Simulation summary

Formula	Method	Remark	Static k value
amorphous Hf72Ta28 oxide	r2SCAN meta-GGA	a learned potential made the glass	18.127